{"formula": "the gas-phase dissociative ionization e⁻ + Te(tBu)F → Te(tBu) + F⁺ + 2 e⁻", "xc": "PBE0-D3(BJ)//ωB97X-D3(BJ)", "remark": "not checked against measurements", "thermochemical threshold energy at 0 K [eV]": 20.95}
{"formula": "gas-phase ion-pair formation e⁻ + SeMe(NHMe) → SeMe⁻ + NHMe⁺ (rearranged) + e⁻", "xc": "B2GP-PLYP-D3(BJ)//ωB97X-D3(BJ)", "remark": "not checked against measurements", "thermochemical threshold energy at 0 K [eV]": 6.49}
{"formula": "dissociative attachment process e + C2F5CN → F⁻ + CF2CF2CN in the gas phase", "case": "parent molecule: pentafluoropropionitrile", "xc": "B2GP-PLYP-D3(BJ)//ωB97X-D3(BJ)", "remark": "not checked against measurements", "thermochemical threshold energy at 0 K [eV]": 1.85}
{"formula": "formation of the CF⁺/CF2⁻ ion pair in electron collisions with free C2F3 molecules", "case": "parent molecule: trifluorovinyl radical", "xc": "PBE0-D3(BJ)//ωB97X-D3(BJ)", "remark": "not checked against measurements", "thermochemical threshold energy at 0 K [eV]": 12.25}
{"formula": "dissociative electron attachment to gas-phase SnOI2 yielding SnOI⁻ + I", "xc": "B2GP-PLYP-D3(BJ)//ωB97X-D3(BJ)", "remark": "not checked against measurements", "thermochemical threshold energy at 0 K [eV]": -1.50}
{"formula": "gas-phase electron–SiClBr2 collision process yielding the SiClBr⁺ fragment ion, a neutral Br atom and 2 free electrons", "xc": "PBE0-D3(BJ)//ωB97X-D3(BJ)", "remark": "not checked against measurements", "thermochemical threshold energy at 0 K [eV]": 11.62}
{"formula": "dissociative attachment process e + GeHF3 → F⁻ + GeHF2 in the gas phase", "xc": "B2GP-PLYP-D3(BJ)//ωB97X-D3(BJ)", "remark": "not checked against measurements", "thermochemical threshold energy at 0 K [eV]": 2.12}
{"formula": "gas-phase dissociative ionization e⁻ + TeMe(CF3) → Te(CF3)⁺ + CH3 + 2 e⁻", "xc": "PBE0-D3(BJ)//ωB97X-D3(BJ)", "remark": "not checked against measurements", "thermochemical threshold energy at 0 K [eV]": 11.51}
{"formula": "formation of rearranged OAc⁺ from Pt(OAc) by electron impact in the gas phase (other products: Pt + 2e⁻)", "xc": "r2SCAN-D4//ωB97X-D3(BJ)", "remark": "not checked against measurements; a ground state's spin is unsure", "thermochemical threshold energy at 0 K [eV]": 10.93}
{"formula": "gas-phase dissociative electron attachment e⁻ + SiHEt2 → SiEt2⁻ + H", "xc": "ωB97M-V//ωB97X-D3(BJ)", "remark": "not checked against measurements", "thermochemical threshold energy at 0 K [eV]": 2.24}
{"formula": "the gas-phase dissociative ionization e⁻ + Si(OH)(OEt)3 → Si(OEt)3 + OH⁺ + 2 e⁻", "xc": "ωB97M-V//ωB97X-D3(BJ)", "remark": "not checked against measurements", "thermochemical threshold energy at 0 K [eV]": 18.92}
{"formula": "gas-phase dissociative electron attachment e⁻ + AsHMe → AsH⁻ + CH3", "xc": "PBE0-D3(BJ)//ωB97X-D3(BJ)", "remark": "not checked against measurements", "thermochemical threshold energy at 0 K [eV]": 1.48}
{"formula": "gas-phase ion-pair formation e⁻ + Ir(allyl)(CO) → Ir(allyl)⁻ + CO⁺ + e⁻", "xc": "PBE0-D3(BJ)//ωB97X-D3(BJ)", "remark": "not checked against measurements", "thermochemical threshold energy at 0 K [eV]": 16.00}
{"formula": "gas-phase dissociative electron attachment e⁻ + InMe(SiMe3) → InMe + SiMe3⁻", "xc": "B2GP-PLYP-D3(BJ)//ωB97X-D3(BJ)", "remark": "not checked against measurements", "thermochemical threshold energy at 0 K [eV]": 0.31}
{"formula": "the gas-phase dissociative electron attachment e⁻ + Cu(OMe) → Cu⁻ + OCH3", "xc": "r2SCAN-D4//ωB97X-D3(BJ)", "remark": "not checked against measurements", "thermochemical threshold energy at 0 K [eV]": 1.21}
{"formula": "NH2⁻ + InH fragmentation channel in DEA to gaseous InH(NH2)", "xc": "PBE0-D3(BJ)//ωB97X-D3(BJ)", "remark": "not checked against measurements", "thermochemical threshold energy at 0 K [eV]": 1.10}
{"formula": "gas-phase dissociative ionization e⁻ + MoCp(OH)2 → Mo(OH)2⁺ + Cp + 2 e⁻", "xc": "PBE0-D3(BJ)//ωB97X-D3(BJ)", "remark": "not checked against measurements; a ground state's spin is unsure", "thermochemical threshold energy at 0 K [eV]": 10.45}
{"formula": "gas-phase dissociative ionization e⁻ + Se(tBu)Cl → SeCl + tBu⁺ + 2 e⁻", "xc": "PBE0-D3(BJ)//ωB97X-D3(BJ)", "remark": "not checked against measurements", "thermochemical threshold energy at 0 K [eV]": 9.16}
{"formula": "the gas-phase ion-pair formation e⁻ + Pt(C2H4)(CO)3 → Pt(CO)3⁻ + C2H4⁺ + e⁻", "xc": "ωB97M-V//ωB97X-D3(BJ)", "remark": "not checked against measurements", "thermochemical threshold energy at 0 K [eV]": 9.46}
{"formula": "dissociative electron attachment to gas-phase Ge(GeH3)Cl3 yielding Ge(GeH3)Cl2⁻ + Cl", "xc": "ωB97M-V//ωB97X-D3(BJ)", "remark": "not checked against measurements", "thermochemical threshold energy at 0 K [eV]": 0.73}
{"formula": "gas-phase electron–BCl2I collision process yielding the BClI⁺ fragment ion, a neutral Cl atom and 2 free electrons", "xc": "ωB97M-V//ωB97X-D3(BJ)", "remark": "not checked against measurements", "thermochemical threshold energy at 0 K [eV]": 12.03}
{"formula": "dissociative attachment process e + GaH2(NiPr2) → H⁻ + GaH(NiPr2) in the gas phase", "xc": "ωB97M-V//ωB97X-D3(BJ)", "remark": "not checked against measurements", "thermochemical threshold energy at 0 K [eV]": 2.71}
{"formula": "the gas-phase dissociative electron attachment e⁻ + GaEt → Ga⁻ + C2H5", "xc": "B2GP-PLYP-D3(BJ)//ωB97X-D3(BJ)", "remark": "not checked against measurements; an atom's spin-orbit lowering may be too small", "thermochemical threshold energy at 0 K [eV]": 2.23}
{"formula": "gas-phase dissociative ionization e⁻ + AlCl3(thf) → AlCl3⁺ + THF + 2 e⁻", "case": "thf: tetrahydrofuran", "xc": "r2SCAN-D4//ωB97X-D3(BJ)", "remark": "not checked against measurements", "thermochemical threshold energy at 0 K [eV]": 12.71}